Calculated properties

Task: estimate the r2SCAN result for Co$_{3}$Ga$_{2}$In$_{2}$ (space group R-3m, No. 166) (+1.5% biaxial strain in the (10-10) plane, other dimensions held).
Answer: mean distance to the nearest neighbour 2.468 Å, shortest distance from In to its first shell of neighbours 2.572 Å and longest distance from In to its first shell of neighbours 3.202 Å

Task: estimate the r2SCAN result for Mg$_{4}$Hg$_{3}$Se$_{3}$Te$_{4}$ (space group R3m, No. 160) (on the lattice of Cd4Hg3Se3Te4).
Answer: mean distance to the nearest neighbour 2.741 Å and mean distance from the Mg site to its 4 nearest neighbours 2.740 Å